First-principles data

With DFT-PBEsol, we obtain for PtLi2In (space group P4/mmm) a density of 8.636 g/cm³, a mean distance to the nearest neighbour of 2.760 Å, a lattice constant a of 3.903 Å, a lattice constant c of 4.087 Å and a mean distance from the Li site to its 12 nearest neighbours of 2.804 Å.

Calculations on Ti2VC2Si (space group P63mc) with DFT-r2SCAN yield a density of 4.822 g/cm³, a mean distance to the nearest neighbour of 2.161 Å, a lattice constant a of 3.019 Å, a lattice constant c of 17.35 Å and a mean distance from the V site to its 3 nearest neighbours of 2.033 Å.